Co segregated at the Σ5 (310)[001] symmetric tilt grain boundary in fcc Rh, one solute per 0.91 nm² of GB, occupying the Rh site that is most compressed by r2SCAN (remark: this method missed its lab check) => segregation energy relative to a substitutional site in bulk Rh (negative = favorable segregation) -0.05 eV